[Ge(C<sub>2</sub>O<sub>4</sub>)(OH)<sub>4</sub>]²⁻(aq) + C<sub>2</sub>H<sub>2</sub>O<sub>4</sub>(aq) ⇌ [Ge(C<sub>2</sub>O<sub>4</sub>)<sub>2</sub>(OH)<sub>2</sub>]²⁻(aq) + 2 H<sub>2</sub>O, ligand, in any protonation state: oxalate by ωB97M-V/SMD//B3LYP-D4 with no outer waters (remark: not checked against measurements, and ωB97M-V/SMD's mean absolute error on binding constants is 9.3 log units) → log K at 25 °C 17.0, standard molar Gibbs energy of reaction at 25 °C -97.0 kJ/mol
reaction [Sb(OH)<sub>6</sub>]⁻ + H<sub>4</sub>SiO<sub>4</sub> ⇌ [Sb(H<sub>3</sub>SiO<sub>4</sub>)(OH)<sub>5</sub>]⁻ + H<sub>2</sub>O in aqueous solution, ligand, in any protonation state: silicate by ωB97M-V/SMD//B3LYP-D4 with no outer waters (remark: not checked against measurements, and ωB97M-V/SMD's mean absolute error on binding constants is 9.3 log units) → log K at 25 °C 2.6, standard molar Gibbs energy of reaction at 25 °C -15.1 kJ/mol
1:1 complex formation in water (VO(OH)<sub>3</sub> + C<sub>4</sub>H<sub>6</sub>O<sub>6</sub> ⇄ VO(C<sub>4</sub>H<sub>4</sub>O<sub>6</sub>)(OH)(H<sub>2</sub>O)<sub>2</sub>), ligand, in any protonation state: L-tartrate by ωB97M-V/SMD//B3LYP-D4 with 12 explicit outer waters plus a DLPNO-CCSD(T) correction found without them (remark: not checked against measurements, and ωB97M-V/SMD's mean absolute error on binding constants is 2.5 log units; a large T1 diagnostic) → log K at 25 °C 5.6
the aqueous equilibrium [TiO(H2O)5]²⁺ + C2H4O3 ⇌ [Ti(C2H3O3)(OH)(H2O)4]²⁺ + H2O, ligand, in any protonation state: glycolate by PBE0-D3(BJ)/SMD//B3LYP-D4 with no outer waters (remark: not checked against measurements, and ωB97M-V/SMD's mean absolute error on binding constants is 9.3 log units) → log K at 25 °C 0.3
the aqueous equilibrium [TeO(C2O4)(OH)3]⁻ + C2H2O4 ⇌ [TeO(C2HO4)2(OH)3]⁻, ligand, in any protonation state: oxalate by PBE0-D3(BJ)/SMD//B3LYP-D4 with 12 explicit outer waters (remark: not checked against measurements, and ωB97M-V/SMD's mean absolute error on binding constants is 2.5 log units) → log K at 25 °C -8.4
the aqueous equilibrium [VO(H3SiO4)(OH)(H2O)3]⁺ + H4SiO4 ⇌ [VO(H3SiO4)2(H2O)3]⁺ + H2O, ligand, in any protonation state: silicate by ωB97M-V/SMD//B3LYP-D4 with no outer waters (remark: not checked against measurements, and ωB97M-V/SMD's mean absolute error on binding constants is 9.3 log units) → log K at 25 °C -0.9, standard molar Gibbs energy of reaction at 25 °C 5.2 kJ/mol
the aqueous equilibrium [MoO(OH)3(H2O)] + C2H8O7P2 ⇌ [MoO(C2H6O7P2)(OH)(H2O)2] + H2O, ligand, in any protonation state: 1-hydroxyethane-1,1-diphosphonate by r2SCAN-D4/SMD//B3LYP-D4 with no outer waters (remark: not checked against measurements, and ωB97M-V/SMD's mean absolute error on binding constants is 9.3 log units) → log K at 25 °C 8.7
complexation reaction [Te(HO<sub>2</sub>)(OH)<sub>3</sub>(H<sub>2</sub>O)] + H<sub>2</sub>O<sub>2</sub> ⇌ [Te(HO<sub>2</sub>)<sub>2</sub>(OH)<sub>2</sub>(H<sub>2</sub>O)] + H<sub>2</sub>O in aqueous medium, ligand, in any protonation state: peroxide by ωB97M-V/SMD//B3LYP-D4 with 12 explicit outer waters (remark: not checked against measurements, and ωB97M-V/SMD's mean absolute error on binding constants is 2.5 log units) → log K at 25 °C -0.2, standard molar Gibbs energy of reaction at 25 °C 1.0 kJ/mol